Task: estimate the PBEsol result for ScNa3Cl6 (R3) (in the Na3LuCl6 lattice) (remark: doubtful).
Answer: mean electron effective mass 5.80 electron masses

Task: estimate the PBEsol result for AlFeCo (I4mm).
Answer: orbital moment of the most magnetic element 0.045 μB

Q: What does Stillinger-Weber (force field) give for Cd2HgZnSe4 (Pm)?
A: The bulk modulus is 57 GPa.

Q: What does PET-MAD-S 1.6 (machine-learned potential) give for SnCd3S3Se (P4/mmm)?
A: The lowest optical phonon at the zone centre (negative if imaginary) is -33.19 cm⁻¹.

Q: What does PBEsol give for AlIr3 (I4/mcm) (under 10 GPa)?
A: The volume is 13.5 Å³ per atom.

Q: What does PBEsol give for CdLi2SiTe4 (P1)?
A: The mean electron effective mass is 0.97 electron masses.

Task: estimate the r2SCAN result for MnNa2TeO6 (R3) (AFM, alternating (10-11) planes).
Answer: density 4.532 g/cm³ and mean distance to the nearest neighbour 1.984 Å

Task: estimate the revTPSS result for Sn2TaSc3 (P-3m1).
Answer: theoretical band gap 0.00 eV